a-HfO₂ (6.7 OH/nm²), reaction O-H* + HfCp2Me2 → O-Hf(C5H5)Me2* + CpH (HfCp2Me2 = bis(cyclopentadienyl)dimethylhafnium) at a full inhibitor layer of aniline (bound by aniline + OH* → C6H6N* + H2O; 4.2 per nm²), less one molecule per cell,, 10 Pa gas pressure, 1.19 nm² cell by transition-state theory on rev-vdW-DF2//r²SCAN+rVV10 (remark: not checked against measurements; a surface atom is drawn up, over an unknown barrier; an unconfirmed saddle; one patch of a glass that a learned potential made; with estimated vibrations) => log10(r_net / s⁻¹) per site at 150 °C, competing reactions neglected -27.1, log10(r_net / s⁻¹) per site at 250 °C, competing reactions neglected -22.5, log10(r_net / s⁻¹) per site at 350 °C, competing reactions neglected -19.3
TiN(111) with θ(O) = 1 at the next N sites and θ(H) = 1/3 on top of the O, reaction O-[C5H13O2Si]* + MoO2Cl2 → O-MoO2Cl* + [C5H13O2Si]Cl at a full inhibitor layer of trimethoxy(propyl)silane (bound by Si(nPr)(OMe)3 + H* → SiC5H13O2* + CH4O; 1.8 per nm²), 10 Pa gas pressure, 1.62 nm² cell by transition-state theory on optB88-vdW//r²SCAN+rVV10 (remark: not checked against measurements; a surface atom is drawn up, over an unknown barrier; from a constrained structure, not a true saddle; other bonds change too; the adsorbed precursor is ionized, so this holds only at about one per cell; with estimated vibrations) => log10(r_net / s⁻¹) per site at 250 °C, competing reactions neglected -3.3, log10(r_net / s⁻¹) per site at 400 °C, competing reactions neglected -2.3, log10(r_net / s⁻¹) per site at 550 °C, competing reactions neglected -2.0